First-principles data

compound	space group	system	method	remark	result
cubic double perovskite Sr2AlTaO6	-	Sc_Ta, 1 in every 4 substituted	r2SCAN+D3(BJ)	doubtful	M_tot per cell 2 μB
PdCo2Ta4Se12	-	neutral Ta_Co in a sheet, 38-atom simulation cell	r²SCAN	doubtful: the moment doesn't fit the electron count, so bands are partly filled on this k-mesh	M_tot per cell 0.667 μB; maximum atom-resolved spin moment 0.236 μB
MgAl2Se4	I-4	neutral Mg vacancy, 35-atom cell	r2SCAN+rVV10	-	M_tot per cell 2 μB; maximum atom-resolved spin moment 0.252 μB
defect stannite ZnGa2Se4	I-42m	neutral Ga vacancy, 35-atom cell	GGA-PBEsol	doubtful: the moment doesn't fit the electron count, so bands are partly filled on this k-mesh	M_tot per cell 0.778 μB; maximum atom-resolved spin moment 0.087 μB
monoclinic Mg3Cd2HgS6	No. 8	neutral Va_Mg (site 2 of 3), 36-atom simulation cell	MGGAC	-	M_tot per cell 1.995 μB; maximum atom-resolved spin moment 0.257 μB
trirutile ZnTa2O6	-	C_O (site 1 of 2), 4.17% C doping	GGA-PBEsol	-	M_tot per cell 2 μB
orthorhombic KNbO3	No. 38	neutral F_i, 30-atom simulation cell	r2SCAN+D3(BJ)	-	M_tot per cell 1 μB; maximum atom-resolved spin moment 0.531 μB
paramontroseite VO2	-	Y_V, 1 in every 8 substituted	HSE	-	M_tot per cell 6 μB; maximum atom-resolved spin moment 0.880 μB
cubic HfTiMoCo	No. 216	Fe_Co, 1 in every 8 substituted	BEEF-vdW	doubtful	M_tot per cell 2.677 μB
InGa7Se6S2	P3m1	Pb substituting for In, 1 in 4	SOGGA11	doubtful: the moment doesn't fit the electron count, so bands are partly filled on this k-mesh	M_tot per cell 0.771 μB; maximum atom-resolved spin moment 0.105 μB
bixbyite Mn2O3	No. 206	neutral H_i, 40-atom simulation cell	r²SCAN	-	M_tot per cell 63 μB; maximum atom-resolved spin moment 3.564 μB
KSnFI2	P21/m	Te substituting for I (5-fold site), 1 in 12	r2SCAN+D3(BJ)	-	M_tot per cell 1 μB; maximum atom-resolved spin moment 0.264 μB
Na2Ga2GeSe6	Fdd2	In substituting for Ge, 1 in 4	GGA-PBEsol	doubtful: the moment doesn't fit the electron count, so bands are partly filled on this k-mesh	M_tot per cell 0.552 μB; maximum atom-resolved spin moment 0.069 μB
triclinic In2S3	No. 1	Sb_S (site 2 of 3), 1 in every 21 substituted	rVV10	-	M_tot per cell 1 μB; maximum atom-resolved spin moment 0.228 μB
ilmenite-type CuVO3	No. 148	Ti_Cu, 1 in every 8 substituted	r²SCAN	-	M_tot per cell 3 μB; maximum atom-resolved spin moment 0.786 μB
rhombohedral YTl2InBr6	No. 146	Pb_In, 1 in every 4 substituted	BEEF-vdW	-	M_tot per cell 1 μB; maximum atom-resolved spin moment 0.276 μB
chalcopyrite-type CuPN2	-	Pt_P, 1 in every 8 substituted	GGA-PBEsol	-	M_tot per cell 1.016 μB; maximum atom-resolved spin moment 0.234 μB
monoclinic Ga3AlSeTe5	No. 8	Bi_Te (site 2 of 5), 1 in every 15 substituted	r²SCAN	doubtful	M_tot per cell 0.222 μB; maximum atom-resolved spin moment 0.032 μB
tetragonal Cs3RbS2	No. 115	neutral Va_Cs (site 3 of 3), 24-atom simulation cell	r2SCAN+D3(BJ)	-	M_tot per cell 1 μB; maximum atom-resolved spin moment 0.146 μB
monoclinic Ba2VO4	No. 14	P_O (site 3 of 4), 1 in every 16 substituted	r²SCAN	-	M_tot per cell 2.999 μB; maximum atom-resolved spin moment 0.742 μB
monoclinic Li2BaSiSSe3	No. 8	Cl_Se (site 1 of 2), 1 in every 12 substituted	GGA-PBEsol	-	M_tot per cell 1 μB; maximum atom-resolved spin moment 0.246 μB
MgZn7O8	C2/m	Ni substituting for Zn (site 1 of 4), 1 in 21	GGA-PBEsol	-	M_tot per cell 2 μB; maximum atom-resolved spin moment 1.525 μB
orthorhombic Mg3HgSe4	No. 31	Bi_Hg, 1 in every 4 substituted	PBEsol+SOC	doubtful: the moment doesn't fit the electron count, so bands are partly filled on this k-mesh	M_tot per cell 0.867 μB; maximum atom-resolved spin moment 0.245 μB; largest orbital moment magnitude on any atom 0.112 μB
tetragonal SrHfO3	I4/mcm	Re substituting for Sr, 1 in 6	vdW-DF-C09	-	M_tot per cell 5 μB; maximum atom-resolved spin moment 4.095 μB